Calculated properties

Compound, Space group, System, Functional, Remark, Result, observed
orthorhombic NaLiAl2Se4, C222_1, "neutral vacant aluminum site (VAl) (site 1 of 2), vs. pure elements, 32 atoms/cell", DFT (LDA), doubtful: it includes the strain energy of another functional's geometry, E_form 4.7 eV, -
monoclinic ZrSnS4, P2/m, -, r²SCAN+rVV10, -, calculated minimum direct band gap 0.966 eV, -
trigonal MgZnO2, P3m1, "(11-20)-oriented surface, 4.9 Å thick film", DFT (PBEsol), -, CBM depth below vacuum 3.5 eV, -
L12 NiPt3, -, -, DFT (PBE), doubtful, alloy formation energy referenced to the Fm-3m phases of platinum and nickel -65.13 meV atom⁻¹, -
chalcopyrite CuAlTe2, -, -, hybrid DFT (HSE06), -, calculated minimum direct band gap 2.124 eV, band gap = 2.06 eV
hexagonal SiC, P6_3/mmc, "(10-10)-oriented surface, 12.4 Å thick film", DFT (r2SCAN), -, electronic DOS in a window of about ±0.2 eV centered on the Fermi energy 0.320 states/eV per atom, -
cubic LaH2, -, "neutral vacant hydrogen site (VH), H-rich limit, 48-atom supercell", DFT (PBEsol), -, E_form 1.5 eV, -
monoclinic HfSn3Se2S6, C2/m, -, PBE+D3(BJ), -, mh* (harmonic average over directions) 0.389 mₑ; Hill shear modulus 21.25 GPa; modulus of elasticity (Hill average) 52.91 GPa; largest normal-mode wavenumber at the simulation cell's Brillouin-zone center 318.3 cm⁻¹; Sn2SeS3–Hf2SeS3 mixing energy (P-3m1 endmembers as reference) 52.10 meV atom⁻¹; ν (Hill average) 0.245, -
rhombohedral Ca2F3Cl, R3m, -, DFT (PBE), -, electron band mass 0.56 mₑ, -
C2As2Te, P-3m1, "sheet, 2 layers", r²SCAN+D3(BJ), -, work function 4.7 eV, -
monoclinic Ta3Co8Al, C2/m, -, DFT (r2SCAN), -, calculated band gap Eg 0.0 eV, -
tetragonal Ba2SnPbO6, I4/m, "(100)-oriented surface, 5.9 Å thick film", rVV10, -, CBM depth below vacuum 4.3 eV, -
WSBr, F-43m, "Re substituting for W, 1 in 8", hybrid DFT (HSE06), -, calculated max. energy gap near EF 1.157 eV; calculated gap between the highest occupied and lowest unoccupied levels 0.000 eV, -
tetragonal PtAl, P4/mmm, "(101)-oriented surface, 12.8 Å thick film", DFT (PBE), -, surface energy per unit area 1.0 J/m², -
cinnabar (HgS), P3_221, "(10-10)-oriented surface, 8.3 Å thick film", DFT (PBEsol), -, mean distance to the closest neighbouring atom 2.372 Å; height difference between the highest and lowest nuclei in the film 7.798 Å; shortest nearest-neighbor distance 2.335 Å, -
tetragonal BiCuSeO, P4/nmm, "(100)-oriented surface, 7.8 Å thick film", TPSS, -, ionization potential 4.2 eV, -
tetragonal HfGeO4, I-4m2, "(100)-oriented surface, 7.7 Å thick film", WC, doubtful: it includes the strain energy of another functional's geometry, surface energy per unit area 1.0 J/m², -
monoclinic InGaAl2As2Sb2, Pm, "(001) biaxial strain ε∥ = +1.2%, ordered-cell indexing", PW91, -, calculated gap between the highest occupied and lowest unoccupied levels 0.000 eV, -
rhombohedral SnCdTe2, R-3m, "(11-20)-oriented surface, 6.5 Å thick film", MACE-MPA-0 (machine-learned potential), -, surface energy per unit area 0.3 J/m², -
In5AlN2Sb4, Pm, "neutral N vacancy (site 1 of 2), 24-atom cell", DFT (PBE), -, electronic DOS in a window of about ±0.4 eV centered on the Fermi energy 0.284 states/eV per atom, -
WMoS2Te2, Cm, "sheet, 2 layers", r²SCAN+D3(BJ), -, ionization potential 5.1 eV, -
monoclinic CdZn2O3, Cm, -, DFT (PBE), -, average bond length from Cd to its 4 closest atoms 2.187 Å, -
Bi2S3, R-3m, "sheet, 2 layers", PBE+D3, -, ionization potential 6.3 eV, -
hexagonal NaHg2, P6/mmm, -, DFT (PBE), doubtful, electronic DOS in a window of about ±0.2 eV centered on the Fermi energy 0.381 states/eV per atom; average Fermi velocity 8.454 10⁵ m/s, -